Computed values

compound & space group & case & method & remark & E_vac − E_CBM [eV] & measured \\
\hline
anhydrite (CaSO4) & - & (100) surface, 10.5 Å thick & GGA-PBEsol & - & 1.8 & - \\
SnSSe & C2/m, No. 12 & atomically thin sheet, number of layers: 2 & PBE+D3(BJ) & - & 5.3 & - \\
Ca2NI & R-3m, No. 166 & (11-20) surface, 5.6 Å thick & HSE06@PBE & - & 2.3 & - \\
MgO & - & (110) surface, 10.5 Å thick & PBEsol+D3(BJ) & - & 2.3 & MgO (Fm-3m): electron affinity 1 eV \\
ordered In0.5Ga0.5S & P-3m1, No. 164 & atomically thin sheet, number of layers: 2 & PBEsol+D3 & - & 4.5 & - \\
Sc6Se3TeS5 & - & atomically thin sheet & GGA-PBEsol & doubtful & 5.1 & - \\
ordered Na0.5Li0.5YSe2 & C2/m, No. 12 & (010) surface, 6.1 Å thick & HSE06@PBE & - & 2.7 & - \\
RbKCl2 & P4/mmm & (110) surface, 6.3 Å film & GGA-PBEsol & - & 1.1 & - \\